Simulation summary

1. Ti2Ga (P63/mmc), uniaxially strained by +1% along [11-20]: PBEsol density of states within about 0.2 eV of the Fermi level 1.166 states/eV per atom, energy relative to the unstrained cell 0.969 meV/atom, uniaxial stress, positive in tension 1.857 GPa
2. Fe2CoPd5 (P4/mmm), under biaxial strain of +1.5% in the (100) plane: PBE density of states within about 0.2 eV of the Fermi level 0.659 states/eV per atom, spin polarisation near the Fermi level -53.42 %, largest spin moment on one atom 3.100 μB
3. Ni3Al5 (P4/mmm), +2% biaxial strain in the (001) plane, other dimensions held: LDA (remark: doubtful: the k-mesh, or the interpolation on it, may be too coarse) density of states within about 0.2 eV of the Fermi level 0.326 states/eV per atom
4. Ta2WOs (Fm-3m): PBEsol density of states within about 0.2 eV of the Fermi level 0.273 states/eV per atom, mean Fermi velocity 4.884 10⁵ m/s
5. β′-AgZn (Pm-3m), uniaxially strained by +1% along [111]: PBEsol+SOC density of states within about 0.2 eV of the Fermi level 0.249 states/eV per atom, mean Fermi velocity 13.96 10⁵ m/s
6. platinum monogermanide (F-43m): LDA (VWN) density of states within about 0.2 eV of the Fermi level 0.426 states/eV per atom, mean Fermi velocity 9.350 10⁵ m/s
7. hcp Fe (P63/mmc), +2.25% biaxial strain in the (10-10) plane: LDA (remark: doubtful) density of states within about 0.2 eV of the Fermi level 1.336 states/eV per atom, mean Fermi velocity 3.488 10⁵ m/s
8. TeMoO6 (Pm): r²SCAN (remark: doubtful) density of states within about 0.2 eV of the Fermi level 0.059 states/eV per atom
9. epsilon-Ti2N (P42/mnm), -1.5% uniaxial strain along [100]: r2SCAN+rVV10 density of states within about 0.2 eV of the Fermi level 0.452 states/eV per atom
10. ZnGeN2 (Ima2): PBEsol (remark: doubtful) density of states within about 0.2 eV of the Fermi level 0.034 states/eV per atom
11. MoRuSi (F-43m): LDA density of states within about 0.2 eV of the Fermi level 0.175 states/eV per atom, mean Fermi velocity 3.755 10⁵ m/s
12. CoPdPt2Ge2Si2 (I4mm), under biaxial strain of +1% in the (001) plane: PBEsol density of states within about 0.2 eV of the Fermi level 0.217 states/eV per atom, energy relative to the unstrained cell 2.299 meV/atom, mean in-plane stress, positive in tension 2.606 GPa